Formula  Symmetry  System  Method  Remark  Electron affinity [eV]
Mg2SSe  Pmmn  (100) surface, 3.8 Å film  PBEsol  -  3.47
O6Pd2Zr(11-20) surface  P-31m  film thickness 7.6 Å  r²SCAN+D3(BJ)  -  6.51
InGa2AlSe6  C2/c  (001) surface, 13.0 Å film  PBEsol  -  4.86
ordered Ba0.5Sr0.5Te(110) surface  P4/mmm  film thickness 17.0 Å  MS0  -  2.29
MgTe  R-3m  sheet, 1 layer  r²SCAN+D4  -  2.80
FH4Na5(100) surface  C2/m  film thickness 9.7 Å  HISS  -  1.70
CdCl2O2Pb2  C2/m  nanosheet, 2-layer  r²SCAN+rVV10  -  3.02
MgSb2F8  C2/m  sheet, 2 layers  N12-SX  -  1.01
Cs2F5OV(100) surface  I4mm  film thickness 9.3 Å  PBEsol  -  4.90
HfSr2Te4(100) surface  Pbam  film thickness 8.2 Å  LDA  -  3.83
YGeS  P4/nmm  (101) surface, 6.9 Å film  PBEsol  -  4.36
KRbSe5(010) surface  Cm  film thickness 8.4 Å  HSE06  -  2.88
InGa3N2As2  P3m1  (11-20) surface, 9.1 Å film  PBEsol  -  4.48
ZrSnO4  I-4m2  (100) surface, 5.9 Å film  r2SCAN  -  3.56
CuIn2Se3Cl  Cm  (010) surface, 10.2 Å film  r²SCAN+D3(BJ)-ATM  -  4.46
ClIRb(100) surface  P-1  film thickness 18.3 Å  r²SCAN+D3(BJ)-ATM  -  3.35
ordered Cd0.5Hg0.5S(11-20) surface  P3m1  film thickness 10.4 Å  PBEsol  -  4.56
LaFe2AlO6  Imm2  (100) surface, 5.6 Å film  r2SCAN  -  4.18
CaO8V3(110) surface  C2/m  film thickness 14.0 Å  HSE06  -  4.13
HgPb2Sr4(11-20) surface  R-3m  film thickness 8.5 Å  rev-vdW-DF2  -  3.16
SnGeTe2  R3m  sheet, 1 layer  r2SCAN  doubtful  4.33
Br6CdInTl  -  (11-20) thin film, about 10 Å thick, with chlorine in place of the outermost bromine  HSE06  -  3.75
Mg2GeO4  Pbam  (010) surface, 9.0 Å film  MS-PBEl  -  2.92
ordered Sc0.5In0.5N(010) surface  Pmc2_1  film thickness 12.2 Å  TASK  -  2.93